Calculated properties

cubic V3Co [Pm-3n], uniaxial [110] strain of +3% | HSE03 (remark: doubtful: the average over energy may be far from the value at the Fermi level itself, and can even change the other way) | density of states within about 0.2 eV of the Fermi level: 0.421 states/eV per atom
tetragonal SrYFe2O5 [P4/mmm] | PBEsol | density of states within about 0.2 eV of the Fermi level: 0.417 states/eV per atom | spin polarisation near the Fermi level: -36.40 % | shear modulus (Hill average): 76.67 GPa | Young's modulus (Hill average): 193.1 GPa | elastic constant C11: 289.1 GPa | elastic constant C12: 134.6 GPa
tetragonal BaLuCuFeO5 [P4mm] | PBEsol (remark: not the ground state) | density of states within about 0.2 eV of the Fermi level: 0.257 states/eV per atom | spin polarisation near the Fermi level: -13.87 % | largest spin moment on one atom: 3.407 μB
tetragonal HfFeAl5 [P4/mmm], biaxially strained by -3.6% in the (110) plane, cell otherwise fixed | r²SCAN (remark: doubtful: the average over energy may be far from the value at the Fermi level itself, and can even change the other way) | density of states within about 0.2 eV of the Fermi level: 0.344 states/eV per atom
Ge3C2 [I-4m2], at 4 GPa | MS-B86bl | density of states within about 0.2 eV of the Fermi level: 0.303 states/eV per atom
Ge4SiC5 [Cm] | PBEsol | density of states within about 0.2 eV of the Fermi level: 0.123 states/eV per atom
cubic Ti3GaC [Pm-3m] | HSE06 | density of states within about 0.2 eV of the Fermi level: 0.443 states/eV per atom | shear modulus (Hill average): 112.8 GPa | Young's modulus (Hill average): 278.0 GPa | elastic constant C11: 369.9 GPa | elastic constant C12: 74.64 GPa | elastic constant C44: 94.15 GPa
tetragonal IrAl8 [I4/mmm] | PBEsol | density of states within about 0.2 eV of the Fermi level: 0.443 states/eV per atom
CeRu2CP [Cmcm] | PBEsol | density of states within about 0.2 eV of the Fermi level: 1.216 states/eV per atom
TiRu5Al4 [P4/mmm], at 5 GPa | r²SCAN | density of states within about 0.2 eV of the Fermi level: 0.696 states/eV per atom
rhombohedral GeTiSe3 [R-3], at a pressure of 3 GPa | r²SCAN+D3(BJ) | density of states within about 0.2 eV of the Fermi level: 0.469 states/eV per atom | spin polarisation near the Fermi level: 67.11 % | largest spin moment on one atom: 0.328 μB
cubic TaIr7 [Fm-3m] | HSE03 | density of states within about 0.2 eV of the Fermi level: 0.481 states/eV per atom
tetragonal GdMn2Si2 [I4/mmm] | optPBE-vdW | density of states within about 0.2 eV of the Fermi level: 0.597 states/eV per atom | spin polarisation near the Fermi level: -16.09 % | largest spin moment on one atom: 6.743 μB
monoclinic RbRuS2 [C2/c] | TM (remark: doubtful: the average over energy may be far from the value at the Fermi level itself, and can even change the other way) | density of states within about 0.2 eV of the Fermi level: 0.836 states/eV per atom
orthorhombic HfSTe [Aem2], sheared by +6.75% between the [001] and [010] axes | rev-vdW-DF2 | density of states within about 0.2 eV of the Fermi level: 0.252 states/eV per atom | energy relative to the unstrained cell: 14.03 meV/atom | shear stress: 2.426 GPa
orthorhombic Cr2B3 [Cmcm], sheared by +3.6% between the [100] and [001] axes | r²SCAN | density of states within about 0.2 eV of the Fermi level: 0.582 states/eV per atom | energy relative to the unstrained cell: 7.403 meV/atom | shear stress: 8.533 GPa
Al5N3PAs [Imm2], -0.5% biaxial strain in the (010) plane | OFR2 | density of states within about 0.2 eV of the Fermi level: 0.031 states/eV per atom
rhombohedral Fe3NiS6 [R-3] | PBEsol | density of states within about 0.2 eV of the Fermi level: 0.968 states/eV per atom | spin polarisation near the Fermi level: -42.90 % | largest spin moment on one atom: 1.069 μB
hexagonal Ag3Sn [P6_3/mmc], (10-10) plane strained biaxially by -0.8% | r²SCAN (remark: doubtful) | density of states within about 0.2 eV of the Fermi level: 0.262 states/eV per atom
orthorhombic In2SSe2 [Immm] | PBEsol | density of states within about 0.2 eV of the Fermi level: 0.157 states/eV per atom
trigonal Mo7RhNi2 [P3m1], in the unit cell of Ru7RhNi2 | optB88-vdW | density of states within about 0.2 eV of the Fermi level: 0.942 states/eV per atom
Hf2Nb2WC5 [R3m], +1.6% biaxial strain in the (0001) plane | TM | density of states within about 0.2 eV of the Fermi level: 0.277 states/eV per atom
monoclinic Sc5Ni [C2/m], at a pressure of 2 GPa | BLYP | density of states within about 0.2 eV of the Fermi level: 1.357 states/eV per atom
Ca2PtAu [Amm2], -1.2% uniaxial strain along [100] | vdW-DF2 | density of states within about 0.2 eV of the Fermi level: 0.384 states/eV per atom | mean Fermi velocity: 6.397 10⁵ m/s | energy relative to the unstrained cell: 0.533 meV/atom | uniaxial stress, positive in tension: -0.475 GPa